fcc Ir(100) with one adsorbed F atom per cell, 118 Å² surface cell by PBEsol + Boltzmann transport (remark: the same calculation in r2SCAN missed its lab check) => diffuseness 1 - p of electron scattering (share of drift momentum lost, 0 if specular) 0.382, added resistivity times thickness per surface of a thick film 2.80 μΩ cm nm, diffuse-scattering cross-section per defect 14.1 Å², rise in resistivity times thickness over the clean surface's, scaled to one defect per nm² 1.03 μΩ cm nm
bcc Mo(110) roughened by 0.25 monolayer of its own atoms on random lattice sites, mean over 2 configurations, 112 Å² surface unit cell by LAK + Boltzmann transport (remark: the same calculation in r2SCAN missed its lab check) => diffuseness 1 - p of electron scattering (share of drift momentum lost, 0 if specular) 0.720, added resistivity times thickness per surface of a thick film (averaged over current directions) 7.84 μΩ cm nm, added resistivity times thickness per surface of a thick film (current along [001]) 9.48 μΩ cm nm, added resistivity times thickness per surface of a thick film (current along [1-10]) 6.20 μΩ cm nm
C adatom on CsCl-type RhAl(110), one per surface cell, in-plane cell area 100 Å² by LAK + Boltzmann transport (remark: the same calculation in r2SCAN missed its lab check on pure metals; a wider cell would probably scatter more) => diffuseness 1 - p of electron scattering (share of drift momentum lost, 0 if specular) 0.411, added resistivity times thickness per surface of a thick film (averaged over current directions) 12.04 μΩ cm nm, added resistivity times thickness per surface of a thick film (current along [001]) 12.29 μΩ cm nm, added resistivity times thickness per surface of a thick film (current along [1-10]) 12.11 μΩ cm nm, diffuse-scattering cross-section per defect 31.3 Å², rise in resistivity times thickness over the clean surface's, scaled to one defect per nm² 9.16 μΩ cm nm
I4/mmm Pt2Si(112) with 14.6 O atoms per nm², deposited at random and annealed, mean over 2 configurations, 137 Å² surface unit cell by r2SCAN + Boltzmann transport (remark: this method missed its lab check on pure metals) => diffuseness 1 - p of electron scattering (share of drift momentum lost, 0 if specular) 0.873, added resistivity times thickness per surface of a thick film (averaged over current directions) 26.19 μΩ cm nm, added resistivity times thickness per surface of a thick film (current along [11-1]) 23.97 μΩ cm nm, added resistivity times thickness per surface of a thick film (current along [1-10]) 28.32 μΩ cm nm
NiAl(100)-Ni (CsCl prototype), flat clean surface, p(1×1) cell by PBEsol + Boltzmann transport (remark: the same calculation in r2SCAN missed its lab check on pure metals) => diffuseness 1 - p of electron scattering (share of drift momentum lost, 0 if specular) 0.078, added resistivity times thickness per surface of a thick film 0.89 μΩ cm nm, diffuseness 1 - p of electron scattering (share of drift momentum lost, 0 if specular) (before relaxation) 0.116, added resistivity times thickness per surface of a thick film (if it were fully diffuse) 11.46 μΩ cm nm
RuO2-capped hcp Ru(0001) with a thin, melt-quenched cap, film areal density 41×10¹⁴ cm⁻², averaged over 2 structural models, A = 101 Å² by r2SCAN + Boltzmann transport (remark: this method missed its lab check; a learned potential made the layer) => diffuseness 1 - p of electron scattering (share of drift momentum lost, 0 if specular) 0.694, added resistivity times thickness per surface of a thick film 4.96 μΩ cm nm
Ru(10-10) surface of hcp Ru with one chemisorbed Al atom per cell, as-cut d12 = 0.78 Å, 92 Å² surface cell by r2SCAN + Boltzmann transport (remark: this method missed its lab check) => diffuseness 1 - p of electron scattering (share of drift momentum lost, 0 if specular) 0.668, added resistivity times thickness per surface of a thick film (averaged over current directions) 4.52 μΩ cm nm, added resistivity times thickness per surface of a thick film (current along [1-210]) 5.54 μΩ cm nm, added resistivity times thickness per surface of a thick film (current along [0001]) 3.48 μΩ cm nm, diffuse-scattering cross-section per defect 19.7 Å², rise in resistivity times thickness over the clean surface's, scaled to one defect per nm² 1.33 μΩ cm nm
bcc W(110) roughened by a two-layer-high mound of about one monolayer of its own atoms, in-plane cell area 114 Å² by LAK + Boltzmann transport (remark: the same calculation in r2SCAN missed its lab check) => diffuseness 1 - p of electron scattering (share of drift momentum lost, 0 if specular) 0.654, added resistivity times thickness per surface of a thick film (averaged over current directions) 10.67 μΩ cm nm, added resistivity times thickness per surface of a thick film (current along [001]) 14.40 μΩ cm nm, added resistivity times thickness per surface of a thick film (current along [1-10]) 6.92 μΩ cm nm